formula & symmetry & system & method & remark & result \\
\hline
TaNiSi & R-3m & (11-20) face, slab thickness = 7.7 Å & HSE12s & doubtful: it includes the strain energy of another functional's geometry & specific surface energy 2.2 J/m² \\
Li4CuCl5 & R3m & substitutional Mg on the Li site (Mg_Li) (site 3 of 4), 1 in every 16 substituted & HSE & - & computed widest band gap in the vicinity of the Fermi level 2.786 eV; computed energy gap between occupied and unoccupied states 0.000 eV \\